Calculated properties

layered hexagonal (held flat) Al0.75Sc0.25N with P on 4.17% of the anion sites (stress-free, one quasi-random Al36Sc12P2N46 cell) was studied in HSE06 on r²SCAN+rVV10 geometries (remark: not checked against measurements), where its energy difference from the wurtzite phase, E − E_wurtzite equals 186.8 meV per formula unit.
MoO2Cl2 adsorbed on 4H-SiC(000-1), with one H on each top C atom (coverage 1.02 per nm², intact) was studied in RPBE-D3//r²SCAN+rVV10 (remark: not checked against measurements; the gap nearly closes, so it's sensitive to the cell and method), where its E_ads (negative for stable adsorption) equals -0.49 eV.
W_i in c-BAs (charge-neutral) was studied in r²SCAN + T-matrix and Boltzmann transport (remark: this method missed its lab check; rough, as a distortion around the defect is nearly unstable), where its defect density threshold for 10% suppression of κph at T = 300 K equals 1.9e+17 per cm³ and its defect density threshold for 50% suppression of κph at T = 300 K equals 2e+18 per cm³.
Within optB88-vdW//rev-vdW-DF2, the Al(CH3)2Cl* → Al(CH3)Cl* + CH3* step on a mixed Al/Ir-terminated IrAl(110) slab carrying 7.8 co-adsorbed CH3 per nm² beforehand (in-plane cell area 1.02 nm²) (remark: the same calculation in rev-vdW-DF2 missed its lab check on clean surfaces' barriers; the barrier may be too high, as the path starts above the reactants' lowest state; a structure isn't fully relaxed) is found to have an intrinsic activation energy of the surface step, from the adsorbed reactant of 2.60 eV and an ETS relative to the gas-phase reactant of 1.91 eV.
Within harmonic transition-state theory on rev-vdW-DF2, c-[CCCHCHCHCH]* + O* → c-[CCCCHCHCH]* + OH* on Rh(100) (remark: this method missed its lab check on barriers) is found to have a base-10 logarithm of the per-site forward rate constant in s⁻¹ at 200 °C and unit coverages of 0.9, a base-10 logarithm of the per-site forward rate constant in s⁻¹ at 300 °C and unit coverages of 3.0, a base-10 logarithm of the per-site forward rate constant in s⁻¹ at 400 °C and unit coverages of 4.4 and a log10(k_rev/s⁻¹) at 300 °C, per site at unit coverages of 12.7.
Within PBE0-D3(BJ) on r²SCAN+rVV10 geometries, one H2O molecule in glassy GeS2 (remark: not checked against measurements; a learned potential made the glass; in some cells a lower path may be missing, or what the saddle joins is unconfirmed, or the barrier is only a lower bound for its path, or one of the path's saddles is unconfirmed, so the barrier may be too low, or the top is approximate, as no saddle converged) is found to have a median Ea for permeation (highest transition state on the easiest route through the glass vs. the free gas, n = 5 cells) of -0.13 eV and a median migration energy Em of 5 model cells (deepest site to the peak of the lowest-barrier path across the glass) of 0.49 eV.
Ru(cymene)(chd) adsorbed on Ru(0001) precovered with 5.0 O per nm² (1.59 nm² cell, chd: 1,3-cyclohexadiene, cymene: p-cymene) was studied in optB88-vdW//rev-vdW-DF2 (remark: the same calculation in rev-vdW-DF2 missed its lab check on clean surfaces), where its adsorption energy (negative values indicate binding) equals -1.69 eV and its change in adsorbate binding energy from the clean surface (positive = weakened, negative = strengthened) equals 0.07 eV.
Within DD-r²SCAN, Au_C in diamond (C) (total magnetization (μB): 1 for q = +2, 2 for q = +1) (remark: the spin is unsure) is found to have a mass-weighted atomic displacement between the relaxed +2 and +1 charge states of 1.39 amu^½ Å and a maximum atomic displacement between charge states +2 and +1 of 0.09 Å.
Within ωB97M-V//ωB97X-D3(BJ), the product complex of the gas-phase abstraction Rh(MeCp)(chd) + F → Rh(cyclo[CH2CHCHCHCHCH])(MeCp) + HF (doublet; chd: 1,3-cyclohexadiene) (remark: not checked against measurements) is found to have a 298 K enthalpy referenced to the isolated reactants of -253.5 kJ/mol.
The (C_O–S_O) defect complex in monoclinic HfO2 [#14] (charge +1, spin 1/2, on the O site with 3 Hf at a mean 2.08 Å and the O site with 3 Hf at a mean 2.08 Å, about C1 symmetry, nucleus: O with 3 Hf at 2.04 to 2.14 Å, 2.77 Å from the atom with the most spin) was studied in DD-PBE0 on HSE06 geometries, where its ¹⁷O Fermi contact term equals -9.06 MHz, its anisotropic ¹⁷O hyperfine coupling constant b (A∥ = a + 2b) equals -3.26 MHz, its ¹⁷O CQ equals 0.79 MHz and its Voronoi spin population of the atom equals 0.022 electrons.
An O atom (neighbours In at 2.00 Å (which has 4 O), In at 2.08 Å (5 O), In at 2.11 Å (5 O)) in a-InZnO (In:Zn = 2:1) (pristine, quenched model 7) was studied in r2SCAN (remark: not checked against measurements; a learned potential made the glass), where its O 1s binding energy shift without final-state effects, relative to the O average in the defect-free film equals -0.10 eV.
the gas-phase abstraction SiH(N(CH3)2)3 + NH2 → SiH(N(CH2)(CH3))(N(CH3)2)2 + NH3 was studied in transition-state theory with Eckart tunneling on r²SCAN-D4//ωB97X-D3(BJ), where its log₁₀[k∞(100 °C)/(cm³ molec⁻¹ s⁻¹)] equals -11.2, its log₁₀[k∞(200 °C)/(cm³ molec⁻¹ s⁻¹)] equals -11.6, its log₁₀[k∞(300 °C)/(cm³ molec⁻¹ s⁻¹)] equals -11.8 and its log₁₀[k∞(400 °C)/(cm³ molec⁻¹ s⁻¹)] equals -11.9.